## Y5Zn2Sb (I4/mcm)
DFT-r2SCAN results
spectral reflectance R(λ) at 450 nm: 36 %
spectral reflectance R(λ) at 550 nm: 47 %
spectral reflectance R(λ) at 633 nm: 50 %
spectral reflectance R(λ) at 650 nm: 51 %

## Sc2Ni4Al3 (Cmce)
DFT-r2SCAN results
spectral reflectance R(λ) at 450 nm: 48 %
spectral reflectance R(λ) at 550 nm: 54 %
spectral reflectance R(λ) at 633 nm: 59 %
spectral reflectance R(λ) at 650 nm: 59 %

## LaCu2Zn9 (I41/amd)
DFT-r2SCAN results
spectral reflectance R(λ) at 450 nm: 64 %
spectral reflectance R(λ) at 550 nm: 68 %
spectral reflectance R(λ) at 633 nm: 65 %
spectral reflectance R(λ) at 650 nm: 65 %

## PdPtGe2 (P-3m1)
DFT-r2SCAN results
spectral reflectance R(λ) at 450 nm: 59 %
spectral reflectance R(λ) at 550 nm: 63 %
spectral reflectance R(λ) at 633 nm: 59 %
spectral reflectance R(λ) at 650 nm: 59 %

## YScCu4 (Immm)
DFT-r2SCAN results
spectral reflectance R(λ) at 450 nm: 44 %
spectral reflectance R(λ) at 550 nm: 61 %
spectral reflectance R(λ) at 633 nm: 77 %
spectral reflectance R(λ) at 650 nm: 78 %

## Ag2AuZn5 (I4/mmm)
DFT-r2SCAN results
spectral reflectance R(λ) at 450 nm: 67 %
spectral reflectance R(λ) at 550 nm: 70 %
spectral reflectance R(λ) at 633 nm: 73 %
spectral reflectance R(λ) at 650 nm: 73 %

## La3Ag3Ga8 (Immm)
DFT-r2SCAN results
spectral reflectance R(λ) at 450 nm: 61 %
spectral reflectance R(λ) at 550 nm: 60 %
spectral reflectance R(λ) at 633 nm: 59 %
spectral reflectance R(λ) at 650 nm: 59 %

## ZrNi6Ga (P4/mmm)
DFT-r2SCAN results
spectral reflectance R(λ) at 450 nm: 56 %
spectral reflectance R(λ) at 550 nm: 63 %
spectral reflectance R(λ) at 633 nm: 67 %
spectral reflectance R(λ) at 650 nm: 67 %

## VIr2Pd (Ama2)
DFT-r2SCAN results
spectral reflectance R(λ) at 450 nm: 70 %
spectral reflectance R(λ) at 550 nm: 68 %
spectral reflectance R(λ) at 633 nm: 65 %
spectral reflectance R(λ) at 650 nm: 65 %

## Sr3Cu8Zn3 (Immm)
DFT-r2SCAN results
spectral reflectance R(λ) at 450 nm: 55 %
spectral reflectance R(λ) at 550 nm: 66 %
spectral reflectance R(λ) at 633 nm: 72 %
spectral reflectance R(λ) at 650 nm: 73 %

## Mo2Rh2Pt5 (C2/m)
DFT-r2SCAN results
spectral reflectance R(λ) at 450 nm: 71 %
spectral reflectance R(λ) at 550 nm: 71 %
spectral reflectance R(λ) at 633 nm: 72 %
spectral reflectance R(λ) at 650 nm: 72 %

## LaGeSi (Imma)
DFT-r2SCAN results
spectral reflectance R(λ) at 450 nm: 46 %
spectral reflectance R(λ) at 550 nm: 53 %
spectral reflectance R(λ) at 633 nm: 58 %
spectral reflectance R(λ) at 650 nm: 59 %

## Sc4AgZnAl2 (R-3m)
DFT-r2SCAN results
spectral reflectance R(λ) at 450 nm: 46 %
spectral reflectance R(λ) at 550 nm: 52 %
spectral reflectance R(λ) at 633 nm: 54 %
spectral reflectance R(λ) at 650 nm: 55 %

## LaMgSi (I4/mmm)
DFT-r2SCAN results
spectral reflectance R(λ) at 450 nm: 46 %
spectral reflectance R(λ) at 550 nm: 46 %
spectral reflectance R(λ) at 633 nm: 46 %
spectral reflectance R(λ) at 650 nm: 45 %

## ordered Zr0.5Ti0.5Ir (P4/mmm)
DFT-r2SCAN results
spectral reflectance R(λ) at 450 nm: 54 %
spectral reflectance R(λ) at 550 nm: 57 %
spectral reflectance R(λ) at 633 nm: 56 %
spectral reflectance R(λ) at 650 nm: 55 %

## Ca3Cu3Si (C2/m)
DFT-r2SCAN results
spectral reflectance R(λ) at 450 nm: 49 %
spectral reflectance R(λ) at 550 nm: 57 %
spectral reflectance R(λ) at 633 nm: 62 %
spectral reflectance R(λ) at 650 nm: 63 %